crystal	symmetry	system	theory	remark	result
hafnon (HfO4Si)	-	N_O defect, Δμi = 0 for all elements, relative to the elemental phases	HSE06	not checked against measurements	formation energy with the Fermi level at midgap 4.36 eV; energetically most favorable charge state, Fermi level halfway between VBM and CBM -1 e; E_f(q = +4, EF = E_VBM) -0.69 eV; E_f(q = 0, EF = E_VBM) 5.39 eV; E_f(q = -1, EF = E_VBM) 7.98 eV
ordered In0.75Al0.25As	No. 215	Rh_Al defect, ordered alloy, chemical potentials referenced to the elemental phases	rev-vdW-DF2 with HSE06 band edges	not checked against measurements	formation energy with the Fermi level at midgap 2.14 eV; energetically most favorable charge state, Fermi level halfway between VBM and CBM 1 e